Simulation summary

compound  space group  theory  volume [Å³/atom]
tetragonal BiPdGd  P4$_2$/mmc  PET-OMat-S (machine-learned potential)  27.3
C4H9PO4S  Pc  r2SCAN+D4  10.7